{"compound": "K₂ReI₆", "space_group": "P2₁/c", "method": "r2SCAN+rVV10", "effective mass of holes in the b direction [mₑ]": 2.0, "hole effective mass along the a axis [mₑ]": 2.4, "effective hole mass along the ab-plane normal [mₑ]": 40}